Computed values

Task: estimate the r2SCAN result for wurtzite AlN co-doped with Ca (25% of cation sites) and Ti (25% of cation sites) (0 GPa, Al24Ca12Ti12N48 quasirandom supercell, single configuration) (remark: the same calculation in r2SCAN+rVV10 missed its lab check).
Answer: high-frequency dielectric constant perpendicular to the c axis 5.46 and high-frequency relative permittivity ε∞ along c 5.57

Task: estimate the r2SCAN+rVV10 result for a free-standing (112) film of 8 cation layers cut from tetragonal (P42/nmc) Hf0.5Zr0.5O2 (indexed on a 3.6 × 3.6 × 5.2 Å cell, Hf and Zr in alternate planes, with 3 H2O taken up on each face per 37 Å² cell) (remark: not checked against measurements; it may have no barrier to the lower form; some molecules are loosely bound and turn easily; sensitive to the arrangement of H; only metastable; the k-mesh can miss a band edge).
Answer: E_vac − E_CBM(bulk) averaged over both faces 2.38 eV

Task: estimate the r2SCAN-D4//ωB97X-D3(BJ) result for Ir(PF3)2⁻ formation by electron attachment to gas-phase IrCl(PF3)2 with loss of a neutral chlorine atom (remark: not checked against measurements).
Answer: thermodynamic threshold (T = 0 K) 1.86 eV

Task: estimate the DD-PBE0 + transition-state theory with r2SCAN prefactors result for amorphous In-Ga-O (In:Ga = 1:5) containing one interstitial H2 molecule (mean of void-adjacent sites) (remark: a learned potential made the glass; not checked against measurements).
Answer: lg of the lowest-barrier H2 hop rate in s⁻¹ at 100 °C and charge 0 -1.2, lg of the lowest-barrier H2 hop rate in s⁻¹ at 250 °C and charge 0 2.7 and lg of the lowest-barrier H2 hop rate in s⁻¹ at 400 °C and charge 0 4.8

Q: What does scalar-relativistic Hartree-Fock give for an isolated Te⁰–Lu⁰ atom pair (lowest-energy state found, zero impact parameter, as a function of c.m. collision energy) (remark: not checked against measurements)?
A: The distance of closest approach at 1 eV is 2.138 Å, the distance of closest approach at 3 eV is 2.047 Å, the distance of closest approach at 10 eV is 1.851 Å, the distance of closest approach at 30 eV is 1.587 Å, the distance of closest approach at 100 eV is 1.263 Å and the distance of closest approach at 300 eV is 0.991 Å.

Task: estimate the r2SCAN result for interstitial F in TiSi2 (Fddd) (most stable site without zero-point energy, F next to 1 Si and 2 Ti, host Si displaced off the lattice sites).
Answer: F vibrational energy ħω (lowest of three modes, frozen host lattice) 31 meV, intermediate ħω of the three localized F modes in a rigid host lattice 37 meV and highest F vibrational frequency ħω in the rigid-lattice approximation 70 meV

Q: What does B2GP-PLYP-D3(BJ)//ωB97X-D3(BJ) give for the gas-phase dissociation ZrOI2 → ZrOI + I (remark: not checked against measurements)?
A: The BDE at 0 K is 3.76 eV.

Task: estimate the DD-RSH-CAM result for the copper interstitial (Cu_i) in c-BP (remark: a lower state may be missing; this method missed its lab check).
Answer: most positive thermodynamically stable charge state 1 e and q_min (lowest stable charge state) 0.00 e

Q: What does r2SCAN+rVV10 give for the band of the Si-H stretch of SiH2 bonded to Cl and O (2 modes per cell) at the reacting site after the step O-H* + SiH2Cl2 → O-SiH2Cl* + HCl on hydroxylated α-Al2O3(0001) slab bearing 15.3 bridging OH per square nanometer of surface (lateral cell size 1.4 nm²) (remark: not checked against measurements; the product may have lower forms)?
A: The IR band intensity per simulation cell (electric field along the surface normal) is 5.8 km/mol.

Task: estimate the harmonic transition-state theory on r2SCAN+rVV10//rev-vdW-DF2 result for the reaction cyclo[C(CH2)CHCHCHCHCH]* → cyclo[C(CH)CHCHCHCHCH]* + H* on Mo(110) (remark: the same calculation in rev-vdW-DF2 missed its lab check on barriers).
Answer: base-10 logarithm of the forward reaction rate constant in s⁻¹ at 200 °C 5.4, base-10 logarithm of the forward reaction rate constant in s⁻¹ at 300 °C 6.7, base-10 logarithm of the forward reaction rate constant in s⁻¹ at 400 °C 7.7 and base-10 logarithm of the per-site reverse rate constant in s⁻¹ at 300 °C and unit coverages 4.6

Q: What does r2SCAN give for a free-standing 3.1 nm thick (111) film of Cu (Fm-3m) (15 atomic layers, with 9 F atoms/nm² adsorbed in an ordered layer on the top face, 300 K, current along [10-1], by projection on atomic spheres)?
A: The proportion of the total ballistic conductance G_bal in the fluorine adlayer is 0.8 %, the layer-resolved ballistic conductance fraction (layer 1 from the top) is 5.7 %, the layer-resolved ballistic conductance fraction (layer 2 from the top) is 6.3 %, the layer-resolved ballistic conductance fraction (layer 3 from the top) is 6.6 %, the layer-resolved ballistic conductance fraction (layer 4 from the top) is 6.7 % and the layer-resolved ballistic conductance fraction (layer 5 from the top) is 6.7 %.

Q: What does LAK + Boltzmann transport with a constant relaxation time give for rhombohedral Rh3Y2Ge (R-3m) (crystal structure from r2SCAN) (remark: the same calculation in r2SCAN missed its lab check on Hall coefficients for a constant mean free path; so anisotropic that a polycrystal's value can lie far from the mean)?
A: The weak-field ordinary Hall coefficient at 295 K with the magnetic field along the a axis is -1.47 ×10⁻¹⁰ m³/C, the normal Hall coefficient at 295 K in a weak magnetic field parallel to c (negative for n-type conduction) is 2.91 ×10⁻¹⁰ m³/C and the direction-averaged initial slope dρ_H/dB of the ordinary Hall resistivity at 295 K (negative if electron-like) is -0.006 ×10⁻¹⁰ m³/C.

Task: estimate the r2SCAN on r2SCAN+rVV10 geometries result for a Br atom (bonded to Hf, and to Ru of the surface; one of 2 alike) of intact adsorbed HfBr4 on Ru(0001) (clean surface) (coverage 0.99 × 10¹⁴ cm⁻²).
Answer: Br Bader charge (ground state) -0.56 e, Br Bader charge (core-hole state, incl. hole charge) -0.01 e, screening electrons gained by the adsorbate with the core hole (Bader count, which overstates charge transfer) 0.66 and spread of the Br 3d5/2 initial-state shifts across like atoms (highest minus lowest) 0.07 eV

Task: estimate the r2SCAN result for a Ga atom (bonded to 5 O; 2.45 Å from the defect) at interstitial H (charge -1; as a hydroxyl; nearest metals Zn at 2.4 Å, Ga at 2.4 Å, Ga at 2.5 Å, In at 2.7 Å and Zn at 2.7 Å) in amorphous InGaZnO4 (cooled at 270 K/ps) (remark: such values missed their lab check; a learned potential made the glass; the structure isn't a minimum in HSE06; it may ionize in a larger cell; metals trap two of the electrons, and in HSE06 such forms are almost never as stable as charge +1).
Answer: ⁷¹Ga QCC (C_Q) 2.9 MHz and quadrupolar asymmetry parameter ηQ 0.47

Q: What does ωB97M-V/SMD//B3LYP-D4 give for the first intermediate in the aqueous cleavage of the Si-O bond of Si(OH)2-O in the ring Si(OH)2O(Si(OH)2O)3 (a cluster model of SiO2) by HF with H3O⁺ (3 further explicit waters, etchant at 1 mol/L, its parts already together, associative path; at this point: adduct)?
A: The bond order (Wiberg) of the Si–O linkage to the departing fragment is 0.67, the central Si atomic charge (IAO) is 1.95 e, the charge of the departing O atom in the intrinsic atomic orbital basis is -1.01 e and the Si-F WBO (newly formed bond) is 0.48.

Task: estimate the PBEsol result for cubic GaPtLi2 (F-43m) (remark: not checked against measurements).
Answer: electron-phonon coupling strength λ 0.407, electron–phonon transport coupling parameter 0.415 and ω_log 13.0 meV